[PBEsol] interstitial-C-containing asymmetric Σ27 GB in bcc Mo, planes (1 -4 1)/(-11 -4 5), misorientation angle 35.4°, site ranked 3 of 67 from the most stable by a learned potential, 0.79 solute atoms per nm² (remark: not checked against measurements): E_seg relative to the most stable site in bulk Mo (negative if bound) = -2.41 eV